Simulation summary

We ran r²SCAN on orthorhombic KVWO6 (#33) and found that its computed band gap is 2.65 eV.

When Sc2ZnB6 (P6/mmm) is calculated with r²SCAN, the computed band gap is 0.00 eV.

When rhombohedral Ti2Nb3Co4CuGe5 (#160) is calculated with HSE, the computed band gap is 1.20 eV.

When trigonal Ta2V4O9 (#165) is calculated with r2SCAN+U, the computed band gap is 1.68 eV.

We ran HSE on NaAg3Sc4S8 (R3m) and found that its computed band gap is 1.66 eV.

We ran G0W0 with spin-orbit coupling on trigonal Cs4BaSr3Sb3AsO12 (#143) and found that its computed band gap is 5.10 eV.

In experiments on CuTa2O6 (phase not stated), the band gap is 2.4 eV (approximate). When monoclinic copper(II) tantalate (#14) is calculated with r²SCAN, the computed band gap is 1.33 eV.

We ran r2SCANh on monoclinic CsLu2TaO6 (#12) and found that its computed band gap is 5.34 eV.